DFT results

hydroxylated monoclinic HfO2(001), with 7.6 bridging OH per nm², reaction O-H* + O-AlMe2* → (O)2AlMe* + CH4 (later ligand exchange; following O-H* + AlMe3 → O-AlMe2* + CH4; the grafted Al is bonded to two O and one OH of the surface), 1.06 nm² cell by HSE06-D3(BJ)//r²SCAN+rVV10 -> computed band gap of the thin slab before the reaction step (surface states included) 4.78 eV, vacuum-referenced highest occupied level of the unreacted slab -6.77 eV, energy of the slab's lowest unoccupied state relative to the vacuum level before reaction -1.99 eV, computed band gap of the thin slab at the transition state (surface states included) 5.34 eV
silanol-terminated SiO₂(101) in the α-cristobalite structure, αOH = 4.9 OH/nm² (single silanols only), reaction O-VO(OiPr)2* + H → O-VO(OiPr)(OCMe2)* + H2 (hydrogen abstraction by a radical; following O-H* + VO(OiPr)3 → O-VO(OiPr)2* + iPrOH; the grafted V is bonded to one O of the surface), A = 1.63 nm² per surface cell by RPBE//r²SCAN+rVV10 (remark: not checked against measurements) -> E_ads before reaction (negative = bound) 0.08 eV, E(separated products) − E(separated reactants) -1.03 eV, ΔE_rxn from the separated reactants to the separated products, at the most favourable site found -0.96 eV, E(adsorbed products) − E(separated reactants), before desorption -1.02 eV, E_des of the gaseous product -0.01 eV